First-principles data

Crystal, Symmetry, Method, Remark, Energy of mixing from NbSe2 and NbTe2 in the R3m structure [meV/atom]
Nb₃Te₂Se₄, P1, vdW-DF3-opt2, doubtful: it includes the strain energy of another functional's geometry, 7.349